compound & system & theory & remark & result \\
\hline
monoclinic HfO2(001) on amorphous SiO2 & interstitial H (charge +1; 2.2 Å into the amorphous SiO2 from the interface; nearest its centre are H at 0.0 Å, O at 1.0 Å and O at 2.1 Å) in a stack & PBEsol on HSE06 geometries & atoms' shifts narrowly missed their lab check; one small model of the interface; includes a wider rearrangement of the stack & initial-state contribution to the defect-induced O 1s binding-energy shift ΔE$_B$ of an individual atom 3.0 Å from the defect center (algebraically lower of 2 distinct shifts at that distance) 0.21 eV; defect-induced initial-state O 1s binding-energy shift for one atom 3.0 Å from the defect center (higher-valued of 2 site types at that distance) 1.52 eV; initial-state ΔBE(O 1s) due to the defect (avg. of 2 atoms, 3.1 Å from defect center) 0.39 eV; initial-state shift in the 2p binding energy of one silicon atom caused by the defect centered 3.3 Å away 0.34 eV; initial-state shift in the 1s binding energy of one oxygen atom caused by the defect centered 3.4 Å away 0.08 eV; initial-state shift in the 4f binding energy of one hafnium atom caused by the defect centered 3.5 Å away 0.75 eV \\
SiO$_2$/Si(001) (model 2) & regular Si-Si bond with added Cl (charge +1; 1.5 Å into the Si from the interface; nearest its centre are Si at 0.9 Å, Cl at 2.0 Å and Si at 2.0 Å) in a stack & PBEsol on HSE06 geometries & atoms' shifts narrowly missed their lab check; one small model of the interface; the named bond stays whole, and another breaks & initial-state shift in the 1s binding energy of one oxygen atom caused by the defect centered 4.0 Å away 0.42 eV; initial-state shift in the 1s binding energy of one oxygen atom caused by the defect centered 4.3 Å away 0.47 eV; initial-state shift in the 2p binding energy of one silicon atom caused by the defect centered 4.5 Å away 0.32 eV; initial-state shift in the 2p binding energy of one silicon atom caused by the defect centered 4.8 Å away 0.29 eV; initial-state ΔBE(O 1s) due to the defect (avg. of 2 atoms, 5.0 Å from defect center) 0.30 eV; initial-state shift in the 2p binding energy of one silicon atom caused by the defect centered 5.1 Å away 0.22 eV \\
SiO2 on 4H-SiC(11-20) & interstitial C (charge +2; 0.7 Å into the amorphous SiO2 from the interface; nearest its centre are C at 0.0 Å, O at 1.1 Å and C at 1.4 Å) in a stack & PBEsol on HSE06 geometries & atoms' shifts narrowly missed their lab check; one small model of the interface; atoms move off their sites & initial-state shift in the 1s binding energy of one oxygen atom caused by the defect centered 2.9 Å away 1.67 eV; initial-state shift in the 2p binding energy of one silicon atom caused by the defect centered 3.0 Å away 1.49 eV; initial-state shift in the 2p binding energy of one silicon atom caused by the defect centered 3.3 Å away 1.73 eV; initial-state shift in the 1s binding energy of one carbon atom caused by the defect centered 3.5 Å away 1.27 eV; initial-state shift in the 1s binding energy of one oxygen atom caused by the defect centered 3.5 Å away 1.28 eV; initial-state shift in the 2p binding energy of one silicon atom caused by the defect centered 3.6 Å away 0.83 eV \\
amorphous HfO2 on amorphous InGaZnO4 & O vacancy with added 2 F (charge +2; 0.9 Å into the amorphous HfO2 from the interface; nearest its centre are O at 0.8 Å, Hf at 1.8 Å and F at 1.9 Å) in a stack & PBEsol on HSE06 geometries & atoms' shifts narrowly missed their lab check; one small model of the interface; includes a wider rearrangement of the stack; atoms move off their sites & initial-state shift in the 1s binding energy of one oxygen atom caused by the defect centered 0.8 Å away -0.27 eV; initial-state shift in the 4f binding energy of one hafnium atom caused by the defect centered 1.8 Å away 0.17 eV; initial-state shift in the 2p binding energy of one zinc atom caused by the defect centered 1.9 Å away 0.62 eV; initial-state shift in the 1s binding energy of one oxygen atom caused by the defect centered 2.3 Å away 0.72 eV; initial-state shift in the 4f binding energy of one hafnium atom caused by the defect centered 2.6 Å away 0.10 eV; initial-state shift in the 1s binding energy of one oxygen atom caused by the defect centered 2.8 Å away 0.11 eV \\
amorphous Al$_2$O$_3$/amorphous SiO$_2$ heterostructure & interstitial H (charge +1; 5.1 Å into the amorphous Al2O3 from the interface; nearest its centre are H at 0.0 Å, O at 1.0 Å and O at 1.5 Å) in a stack & PBEsol on HSE06 geometries & atoms' shifts narrowly missed their lab check; one small model of the interface; includes a wider rearrangement of the stack & defect-induced initial-state O 1s binding-energy shift for one atom 3.1 Å from the defect center (higher-valued of 2 site types at that distance) 0.42 eV; initial-state shift in the 1s binding energy of one oxygen atom caused by the defect centered 3.2 Å away 0.28 eV; initial-state shift in the 2p binding energy of one aluminum atom caused by the defect centered 3.3 Å away 0.38 eV; initial-state shift in the 1s binding energy of one oxygen atom caused by the defect centered 3.3 Å away 0.53 eV \\
amorphous Al$_2$O$_3$/amorphous In$_3$GaZn$_2$O$_8$ heterostructure & O vacancy with added 2 H (charge +2; 2.0 Å into the amorphous In3GaZn2O8 from the interface; nearest its centre are H at 1.2 Å, O at 1.2 Å and H at 1.3 Å) in a stack & PBEsol on HSE06 geometries & atoms' shifts narrowly missed their lab check; one small model of the interface; includes a wider rearrangement of the stack; the passivant doesn't stay bonded at the defect & initial-state shift in the 1s binding energy of one oxygen atom caused by the defect centered 1.2 Å away 1.07 eV; initial-state shift in the 1s binding energy of one oxygen atom caused by the defect centered 2.0 Å away 1.32 eV; initial-state shift in the 2p binding energy of one zinc atom caused by the defect centered 2.1 Å away 0.99 eV; initial-state shift in the 3d binding energy of one indium atom caused by the defect centered 2.6 Å away 0.33 eV; initial-state shift in the 1s binding energy of one oxygen atom caused by the defect centered 2.7 Å away 0.35 eV; initial-state shift in the 3d binding energy of one indium atom caused by the defect centered 2.9 Å away 0.98 eV \\